First-principles data

Compound, System, Functional, "d_TS(Al-H), breaking bond [angstrom]", "Transition-state imaginary-mode wavenumber with immobile slab atoms, sign dropped [cm⁻¹]", Total net Bader charge of the adsorbed species in the TS geometry [e], ZPVE correction to the forward barrier height [eV]
the reaction AlH(CH3)2* → Al(CH3)2* + H* on Al/Rh-terminated RhAl(110) precovered with 15.8 Rh per nm², 1.01 nm² cell, rev-vdW-DF2, 2.44, 298, 1.00, -0.04